First-principles data

When an O atom (bonded to 3 Hf at 2.10 to 2.14 Å; 3.4 Å from the defect's centre; 2.3 Å into the amorphous HfO2 from the interface) at a Si dangling bond (backed by three Si) with P in place of the Si (charge 0; 0.5 Å into the Si from the interface) in a stack of HfO2 film on the Si(001) substrate is calculated with DFT-HSE06 (remark: one small model of the interface), the ground-state intrinsic atomic orbital (IAO) charge on the oxygen atom is -0.81 e. We ran DFT-HSE06 on an O atom (bonded to 3 Sn at 2.06 to 2.07 Å; 5.8 Å into the rutile SnO2 from the interface) in a stack of amorphous SiO2 on rutile SnO2(101) (remark: one small model of the interface) and found that its ground-state intrinsic atomic orbital (IAO) charge on the oxygen atom is -0.89 e. We ran DFT-HSE06 on an O atom (bonded to 4 La at 2.23 to 2.72 Å; 1.5 Å into the amorphous La2O3 from the interface) in a stack of amorphous La2O3 on amorphous HfO2 (remark: one small model of the interface) and found that its ground-state intrinsic atomic orbital (IAO) charge on the oxygen atom is -0.74 e. We ran DFT-HSE06 on an O atom (bonded to 4 Zr at 2.12 to 2.35 Å; 4.0 Å into the amorphous ZrO2 from the SiO2/ZrO2 interface nearest the channel's upper face) in a stack of ZrO2/SiO2 on Si(001) (remark: one small model of the interface) and found that its ground-state intrinsic atomic orbital (IAO) charge on the oxygen atom is -0.81 e. When an O atom (bonded to 1 H at 0.98 Å and 1 Si at 1.61 Å with an angle of 109°; bonded to the added H; 1.3 Å into the amorphous SiO2 from the interface) at interstitial H (charge -1; 0.6 Å into the amorphous SiO2 from the interface) in a stack of heterostructure of SiO2 on 4H-SiC with (1-100) substrate orientation is calculated with DFT-HSE06 (remark: one small model of the interface; the H stays a proton, with its electrons on the stack's own atoms), the ground-state intrinsic atomic orbital (IAO) charge on the oxygen atom is -0.84 e. We ran DFT-HSE06 on an O atom (bonded to 2 Zr at 2.03 to 2.10 Å and 1 Hf at 2.15 Å; 5.8 Å into the orthorhombic Hf0.5Zr0.5O2 from the interface) in a stack of o-Hf0.5Zr0.5O2(100) on a-SiO2 (remark: one small model of the interface; the alloy is an ordered stand-in) and found that its ground-state intrinsic atomic orbital (IAO) charge on the oxygen atom is -0.78 e. We ran DFT-HSE06 on an O atom (bonded to 2 Ga at 1.83 to 1.91 Å and 1 Zn at 2.08 Å; 1.0 Å into the amorphous InGaZnO4 from the interface) in a stack of amorphous Al2O3 on amorphous InGaZnO4 (remark: one small model of the interface) and found that its ground-state intrinsic atomic orbital (IAO) charge on the oxygen atom is -0.89 e. We ran DFT-HSE06 on an O atom (bonded to 3 Hf at 2.05 to 2.12 Å; 5.5 Å into the amorphous HfO2 from the interface) in a stack of amorphous HfO2 on an amorphous InGa3Zn2O8 substrate (remark: one small model of the interface) and found that its ground-state intrinsic atomic orbital (IAO) charge on the oxygen atom is -0.77 e. When an O atom (bonded to 2 Si at 1.63 to 1.66 Å with an angle of 141°; 5.4 Å into the amorphous HfSiO4 from the interface) in a stack of HfSiO4 film on the Si(001) substrate is calculated with DFT-HSE06 (remark: one small model of the interface), the ground-state intrinsic atomic orbital (IAO) charge on the oxygen atom is -0.91 e. When an O atom (bonded to 1 Ga at 1.96 Å, 2 Zn at 1.98 to 2.12 Å and 1 In at 2.09 Å; 2.9 Å from the defect's centre; 2.8 Å into the amorphous InGaZnO4 from the interface) at an O vacancy with added 2 F (charge 0; 2.0 Å into the amorphous InGaZnO4 from the interface) in a stack of a-SiO2/a-InGaZnO4 stack (model 2) is calculated with DFT-HSE06 (remark: one small model of the interface), the ground-state intrinsic atomic orbital (IAO) charge on the oxygen atom is -1.01 e. When an O atom (bonded to 2 Si at 1.61 to 1.62 Å with an angle of 161°; 6.2 Å into the amorphous SiO2 from the interface) in a stack of amorphous Al2O3 on an amorphous SiO2 substrate is calculated with DFT-HSE06 (remark: one small model of the interface), the ground-state intrinsic atomic orbital (IAO) charge on the oxygen atom is -0.93 e. We ran DFT-HSE06 on an O atom (bonded to 2 Si at 1.59 Å with an angle of 167°; 5.8 Å into the amorphous SiO2 from the interface) in a stack of SiO2/Si(001) under 1.5% biaxial compressive strain (remark: one small model of the interface) and found that its ground-state intrinsic atomic orbital (IAO) charge on the oxygen atom is -0.94 e. We ran DFT-HSE06 on an O atom (bonded to 3 Ga at 1.83 to 1.93 Å; 2.2 Å into the β-Ga2O3 from the interface) in a stack of SiO2 (amorphous) on Ga2O3(010) (β phase) (remark: one small model of the interface) and found that its ground-state intrinsic atomic orbital (IAO) charge on the oxygen atom is -0.77 e. When an O atom (bonded to 3 Si at 1.75 to 1.82 Å; 4.6 Å from the defect's centre; 4.4 Å into the amorphous SiO2 from the interface at the Ga face (0001) of GaN) at an O vacancy (charge +2; 3.6 Å into the amorphous SiO2 from the interface at the Ga face (0001) of GaN) in a stack of SiO2 on the polar faces of GaN is calculated with DFT-HSE06 (remark: one small model of the interface; atoms move off their sites), the ground-state intrinsic atomic orbital (IAO) charge on the oxygen atom is -0.84 e. We ran DFT-HSE06 on an O atom (bonded to 2 Si at 1.59 to 1.61 Å with an angle of 134°; 4.1 Å from the defect's centre; 0.7 Å into the amorphous SiO2 from the interface) at an O vacancy (charge 0; 2.7 Å into the amorphous SiO2 from the interface) in a stack of Si3N4 with an overlayer of SiO2 (remark: one small model of the interface) and found that its ground-state intrinsic atomic orbital (IAO) charge on the oxygen atom is -0.93 e. We ran DFT-HSE06 on an O atom (bonded to 2 Si at 1.62 Å with an angle of 158°; 5.4 Å into the amorphous SiO2 from the interface) in a stack of SiO2 on the (001) surface of relaxed Si0.25Ge0.75 (remark: one small model of the interface; the alloy is an ordered stand-in) and found that its ground-state intrinsic atomic orbital (IAO) charge on the oxygen atom is -0.92 e.